Calculated properties

optB88-vdW//rev-vdW-DF2 run on the reaction MoOCl4* → MoOCl3* + Cl* on Si-terminated tetragonal MoSi2(112) precovered with 5.6 I per nm², 1.24 nm² cell (remark: the same calculation in rev-vdW-DF2 missed its lab check on clean surfaces' barriers; the surface itself rearranges; the layer rearranges into a higher form than its reference, and a lower one may exist; the search may have missed a lower arrangement of the layer; any barrier to entering the layer is left out) finished: transition-state energy relative to the gas-phase reactant = -1.26 eV
HSE06 hybrid DFT run on wurtzite ZnO [P6₃mc, #186], substitutional Cr on the Zn site, M_tot = 2 μ_B at q = +2, M_tot = 3 μ_B at q = +1 (remark: such energies were too low in their lab check) finished: E_abs for electron photoemission to the conduction band from q = +1 (vertical) = 2.31 eV, photon energy of vertical emission on hole capture at charge +1, if radiative = 0.24 eV
r2SCAN on HSE06 geometries run on cubic diamond (C), Zr at a substitutional site, charge +1, spin 1/2, about Cs symmetry, nucleus: Zr with 12 C at 1.90 to 2.65 Å, part of the defect, 1.9 Å from the atom with the most spin finished: CQ(⁹¹Zr) = 27.9 MHz, atomic spin population (Voronoi partitioning) = 0.155 electrons
DFT (PBEsol) run on α-cristobalite SiO2(101) with 4.9 single silanols per nm², band of the bend of OH bonded to Si (mixed with the Si-O stretch of OH bonded to Si; motion of the slab's own bonds; 2 modes per cell) at the reacting site before the step O-H* + SiPh(OMe)3 → O-SiPh(OMe)2* + MeOH, 1.6 nm² cell (remark: not checked against measurements; rough, from few k-points) finished: integrated IR absorption intensity per cell, summed over both in-plane polarisations = 210 km/mol
HSE06 ΔSCF on r2SCAN+rVV10 geometries run on bare h-La₂O₃(0001), surface O atom (bonded to O and 3 La; 1.4 Å below the adsorbate-free surface's top heavy atom) beside reacted SF6 (split into F4S (on La) and 2 × F (on La)), adsorbate coverage of 0.83 per nm² (remark: its lab check passed, but had no case like this; other products may be lower; a little less sure, as it converged slowly) finished: binding energy Eb of the oxygen 1s level with respect to the vacuum level of the surface without adsorbates (calibrated to one measured line) = 536.26 eV
LAK on r2SCAN geometries run on rutile GeO₂ (P42/mnm) doped with Sb on 2.08% of the Ge sites (7.5×10²⁰ cm⁻³), periodically doped with neutral impurities, r2SCAN cell parameters from before doping, excluding SOC (remark: not checked against measurements) finished: electron Fermi energy (EF − Ec) with the donors replaced by host atoms and their electrons compensated by jellium = 0.874 eV
optB88-vdW//rev-vdW-DF2 run on the reaction Al(CH3CH(CH2)CH3)3* → Al(CH3CH(CH2)CH3)2* + CH3CH(CH2)CH3* on Al-terminated θ-CuAl2(001) precovered with 1.6 Me-amd per nm², 1.83 nm² cell, Me-amd: N,N'-dimethylacetamidinate (remark: the same calculation in rev-vdW-DF2 missed its lab check on clean surfaces' barriers) finished: activation energy from the adsorbed reactant = 0.32 eV, transition-state energy relative to the gas-phase reactant = -1.51 eV
RPBE//rev-vdW-DF2 run on CH₃CH(CH₃)OH* → CH₃CH(CH₃)O* + H* on Ru(0001) precovered with 1.3 hfac nm⁻², 1.59 nm² cell, hfac: hexafluoroacetylacetonate (remark: the barrier may be too high, as the path starts above the reactants' lowest state; the clean surface's cell may differ in width) finished: ETS(covered) − ETS(clean), both relative to the gas phase = 0.07 eV
PBEsol on HSE06 geometries run on monoclinic Ga₂O₃, Mg–Ge defect pair (Mg_Ga–Ge_Ga), charge +1, spin 1/2, on the Ga site with 4 O at a mean 1.84 Å and the Ga site with 6 O at a mean 2.00 Å, about C1 symmetry, nucleus: Mg with 6 O at 1.99 to 2.11 Å, part of the defect, 2.1 Å from the atom with the most spin finished: e²qQ/h for ²⁵Mg = -3.66 MHz, atomic spin population (Voronoi partitioning) = -0.002 electrons
r2SCAN-D4//ωB97X-D3(BJ) run on gas-phase DEA channel NbF₅(py) + e⁻ → NbF₅⁻ + py, py: pyridine (remark: not checked against measurements) finished: thermodynamic threshold energy at 0 K = -0.25 eV
PW6B95-D3(BJ)//ωB97X-D3(BJ) run on gas-phase formation of Ge(CH₃)₄ and Al(CH₃)₂Cl from GeCl(CH₃)₃ and Al(CH₃)₃ via ligand exchange (remark: not checked against measurements) finished: enthalpy of activation at 298 K (singlet pathway, from separated reactants) = 52.4 kJ/mol
r2SCAN+rVV10 run on Ge(100)-(2×1), with one Br on each dimer atom, etch step (*Ge)GeBr3 → *GeBr + GeBr2(g) (GeBr2 leaving; once the site has reacted with 2 Br2), 1.28 nm² cell (remark: this method missed its lab check on desorption; includes the strain of a crowded layer; may include the relief of strain in an etched pit; other bonds change too) finished: desorption energy E_des of the volatile product = 0.50 eV